Compound & Symmetry & Theory & Result \\
\hline
Sc₃CuGe₃(201̄) surface & C2/m & r2SCAN+rVV10 & surface energy σ 1.24 J/m2 \\
CaScNi & Cmcm & DFT-r2SCAN & density 3.29 g cm⁻³; energy relative to the most stable decomposition products 78 meV per atom; cohesive energy (E_coh) 3.82 eV/atom; density of states at the Fermi level 0.86 per eV per atom \\